Simulation summary

- α′-CoFe(110) surface, 6.0 Å film: DFT (LDA) total magnetic moment per atom 2.2 μ_B/atom
- CrOBr (chromium oxybromide), atomically thin sheet: rev-vdW-DF2 total magnetic moment per atom 1.0 μ_B/atom
- Cd (cadmium metal), (001) thin film, about 11 Å thick, with Mn for the outermost Cd: DFT-PBE total magnetic moment per atom 1.7 μ_B/atom
- HfVSe4 (space group C2/m): rev-vdW-DF2 total magnetic moment per atom 0.2 μ_B/atom